DFT results

Task: estimate the LDA result for Ga<sub>2</sub>AlIn<sub>3</sub>P<sub>5</sub>As (space group P1) (remark: doubtful: it includes the strain energy of another functional's geometry).
Answer: ΔH<sub>mix</sub> relative to In<sub>3</sub>Ga<sub>3</sub>P<sub>5</sub>As (Cm) and In<sub>3</sub>Al<sub>3</sub>P<sub>5</sub>As (Cm) 0.938 meV atom⁻¹